RPBE on rescaled r²SCAN geometries predicts that a substrate-free layer, 1.78 nm thick, parallel to the (110) plane of Mo in Im-3m (8 atomic layers, with 7.1 H atoms/nm² adsorbed in an ordered layer on the top face, 300 K, current along [1-1-1]) (remark: not checked against measurements) has a ballistic conductance per width (Fermi level shifted by -0.2 eV) of 24.8 G₀/nm, a ballistic conductance per width (Fermi level shifted by -0.1 eV) of 26.6 G₀/nm, a ballistic conductance per width (Fermi level shifted by +0.1 eV) of 28.3 G₀/nm and a ballistic conductance per width (Fermi level shifted by +0.2 eV) of 30.5 G₀/nm.

HSE predicts that a Si atom (bonded to 3 Si at 2.35 Å and 1 Ge at 2.38 Å; 8.9 Å into the Si0.75Ge0.25 from the interface) in a stack of SiO2/strained-Si0.75Ge0.25(001) (in-plane lattice constant of Si) (remark: one small model of the interface; the alloy is an ordered stand-in) has an intrinsic-atomic-orbital (IAO) charge of Si (ground state) of 0.02 e.

ωB97M-V/SMD//B3LYP-D4 predicts that the aqueous cleavage of the Si-N bond of SiF3-N(SiH3)2 (a cluster model of silicon nitride) by H2SO4 (3 further explicit waters, etchant at 1 mol/L, its parts already together, associative path) (remark: this method missed its lab check; ωB97M-V's Si-N barriers are far below those from measured etch rates) has a gas-phase electronic part of the Gibbs energy barrier at 25 °C of -52.3 kJ/mol, a continuum solvation part of the Gibbs energy barrier at 25 °C of 46.4 kJ/mol, a zero-point part of the Gibbs energy barrier at 25 °C of -1.9 kJ/mol, a thermal enthalpy part of the Gibbs energy barrier at 25 °C of -1.2 kJ/mol and an entropic (-TΔS) part of the Gibbs energy barrier at 25 °C of 60.5 kJ/mol.

r²SCAN gives an O atom (bonded to 1 In and 2 Ga; 2.21 Å from the defect) at interstitial H (charge +1; as a hydroxyl; nearest metals Ga at 2.3 Å, Zn at 2.6 Å, Zn at 2.7 Å, Ga at 2.9 Å and In at 3.1 Å) in underdense amorphous InGaZnO4 of density 5.53 g/cm³ (remark: such values missed their lab check; a learned potential made the glass) a quadrupole coupling C_Q of ¹⁷O of 4.89 MHz and a field-gradient asymmetry η of 0.67.

r²SCAN gives the H–Au complex (H_i–Au_Si) in diamond cubic Si in Fd-3m (net spin 1 μB at charge +1 and 2 μB at charge 0) (remark: the spin is unsure; such values missed their lab check) a relaxation energy (charge +1, from the geometry of charge 0) of 0.04 eV, a Huang Rhys factor (charge +1, from the geometry of charge 0) of 2.1, an effective phonon energy (charge +1, along the +1/0 configuration coordinate) of 20 meV, a relaxation energy (charge 0, from the geometry of charge +1) of 0.06 eV, a Huang Rhys factor (charge 0, from the geometry of charge +1) of 3.0 and an effective phonon energy (charge 0, along the +1/0 configuration coordinate) of 21 meV.

r²SCAN gives Co substituting for Si at the coincidence interface of Si-terminated CoSi2(111) with Ru(0001) (most stable site, one antisite atom per 0.86 nm², matched at 7:13 surface cells, rotated by 5.2°, Ru strained by 2% and 2%) (remark: an idealized interface, with no sites tried inside the Ru) a shortest Co-Si distance from the antisite atom of 2.30 Å, a shortest Co-Co distance from the antisite atom of 2.55 Å, a Bader charge of the Co antisite atom of -0.26 e, a Hirshfeld magnetic moment of the Co antisite atom of 0.00 μB and a Voronoi volume of the Co antisite atom of 10.8 Å³.

r²SCAN ΔSCF on r²SCAN+rVV10 geometries predicts that an N atom (bonded to 3 Si, and to Cu of the surface) of intact adsorbed trisilylamine on bare Cu(111) (coverage 1.14 per nm²) (remark: not checked against measurements) has a core-level N 1s binding-energy shift (relative to N bonded to 3 Si in gaseous SiH3(NSi2H6), after adding the adsorbate-free surface's work function) of -1.19 eV, an initial-state part of the N 1s shift (relative to N bonded to 3 Si in gaseous SiH3(NSi2H6), after adding the adsorbate-free surface's work function) of 1.45 eV and a final-state (screening) part of the N 1s shift (relative to N bonded to 3 Si in gaseous SiH3(NSi2H6), after adding the adsorbate-free surface's work function) of -2.64 eV.

r²SCAN on r²SCAN+rVV10 geometries gives a C atom (bonded to 3 H and C) of intact adsorbed MeCHO on amorphous HfO2 surface with OH at an areal density of 6.7 nm⁻² (coverage 0.84 per nm²) (remark: one small patch, and a learned potential made the glass; a bond of the surface opens) a Bader charge of C (ground state) of 0.04 e, a Bader charge of C (with the core hole, counting its charge) of -1.13 e and an adsorbate's gain of Bader electrons with the core hole (which overstates the charge transfer) of 0.18.

r²SCAN+rVV10 gives the etch step HF(g) → F (on 1 Ag) + H (on 3 Ag) (HF breaking its H-F bond) on uncovered Ag(111) surface (1.15 nm² cell) a F-H distance at the transition state (a bond that the reaction breaks) of 1.46 Å and a lower bound on the transition state's imaginary frequency of 1082 cm-1.

CCSD(T)//ωB97X-D3(BJ) predicts that RuBr(CO)2(g) dissociating to RuBr(CO)(g) and CO(g) (remark: not checked against measurements; a ground state's spin is unsure) has a bond dissociation energy at 0 K of 2.09 eV.

r²SCAN predicts that an Cu atom dissolved interstitially in amorphous Al3O3N (charge +1, mean over cells) (remark: a learned potential made the glass) has a Bader charge of Cu (at the transition state of migration) of 0.52 e, a net spin moment (at the transition state of migration) of 0 μB, a distance from Cu to its nearest atom (at the transition state of migration) of 1.85 Å and a strain energy of the glass (at the transition state of migration) of 1.73 eV.

CCSD(T)//ωB97X-D3(BJ) predicts that the appearance of Cl⁺ from gaseous ScCl2Br under electron impact (co-products: ScClBr + 2 e⁻) (remark: not checked against measurements) has a thermochemical threshold energy at 0 K of 18.31 eV.

r²SCAN gives Zn-doped GaAs (F-43m, 6.25% of Ga sites substituted, 1.4×10²¹ cm⁻³) (periodic array of neutral dopants, at the undoped r2SCAN lattice, no spin-orbit coupling) (remark: not checked against measurements) a dopant scattering potential for holes (rms matrix element times cell volume, between states 0.78 Å⁻¹ apart and 0.29 eV from the band edge) of 61 eV Å³.

LAK on r²SCAN geometries gives a Zn atom (bonded to 5 O at 1.98 to 2.29 Å) in a-In–Ga–Zn–O with cation ratio In:Ga:Zn = 1:1:2 (defect-free, quenched sample 1) (remark: such values missed their lab check; a learned potential made the glass; the sign means little, as η is near 1) a quadrupole coupling C_Q of ⁶⁷Zn of -18.6 MHz.

PBEsol (partly with r²SCAN force constants) + T-matrix and Boltzmann transport gives P replacing Al (PAl) in wurtzite AlN (charge -2, P relaxed off the site, no free-carrier scattering, averaged over directions) (remark: the same calculation in r2SCAN missed its lab check on dopants that give free carriers; the defect's scattering is probably a little low) a lattice thermal conductivity at 300 K (1e17 defects/cm³) of 310 W/(m K), a lattice thermal conductivity at 300 K (1e18 defects/cm³) of 294 W/(m K), a lattice thermal conductivity at 300 K (1e19 defects/cm³) of 216 W/(m K) and a lattice thermal conductivity at 300 K (1e20 defects/cm³) of 84.0 W/(m K).

r²SCAN gives the O–H complex (O_i–H_i) in baddeleyite (ZrO2) (charge -1, C1 symmetry, atom: the defect's H, with 1 O and 2 Zr as neighbours) a single-atom (Einstein) wavenumber (stiffest axis, with all other atoms held) of 3547 cm-1, a single-atom (Einstein) wavenumber (middle axis, with all other atoms held) of 978 cm-1 and a single-atom (Einstein) wavenumber (softest axis, with all other atoms held) of 788 cm-1.